DFT results

According to r2SCAN meta-GGA, the Si 2p XPS peak of naquite (iron monosilicide) (reference: silicon, in space group 227) has a core-electron binding energy (CEBE) measured from the Fermi level of 99.29 eV, a core-level ΔE<sub>b</sub> of 0.50 eV, an initial-state component of the XPS chemical shift of 0.65 eV and a screening contribution to ΔE<sub>B</sub> of -0.15 eV.

According to r2SCAN meta-GGA, the Ru 3d core level of CaRuO3 (space group Pnma) (reference: ruthenium, in space group 194) has a core-electron binding energy (CEBE) measured from the Fermi level of 280.71 eV, a core-level ΔE<sub>b</sub> of 0.71 eV, an initial-state component of the XPS chemical shift of 1.26 eV and a screening contribution to ΔE<sub>B</sub> of -0.55 eV.

According to r2SCAN meta-GGA, the Ga 2p XPS peak of intermetallic Sc<sub>2</sub>MgGa<sub>2</sub> (space group P4/mbm) (reference: gallium, in space group 64) has a core-electron binding energy (CEBE) measured from the Fermi level of 1115.55 eV, a core-level ΔE<sub>b</sub> of -0.85 eV, an initial-state component of the XPS chemical shift of -0.65 eV and a screening contribution to ΔE<sub>B</sub> of -0.20 eV.

According to r2SCAN meta-GGA, the Ti 2p core level of Ti2Cu (space group I4/mmm) (reference: titanium, in space group 194) has a core-electron binding energy (CEBE) measured from the Fermi level of 453.87 eV, a core-level ΔE<sub>b</sub> of 0.07 eV, an initial-state component of the XPS chemical shift of -0.01 eV and a screening contribution to ΔE<sub>B</sub> of 0.08 eV.